* BiHfTi (space group I4/mmm, no. 139): r2SCAN density 11.13 g/cm^3, signed distance to the hull of all other phases (positive above) 46 meV per atom, E_coh per atom 4.63 eV/atom, N(EF) 0.53 per eV per atom